DFT results

| compound | case | method | remark | ⁶⁷Zn quadrupole coupling C_Q (eQV_zz/h) [MHz] |
|---|---|---|---|---|
| amorphous InGaZnO4 of low density (5.24 g/cm³) | Zn atom (bonded to 4 O; 3.40 Å from the defect) at an O vacancy (charge +2; the missing O was bonded to 1 In, 1 Ga and 1 Zn; nearest metals In at 2.6 Å, Zn at 2.9 Å and Zn at 3.4 Å) | LAK on r²SCAN geometries | such values missed their lab check; a learned potential made the glass; includes a lasting rearrangement of the glass | -19.4 |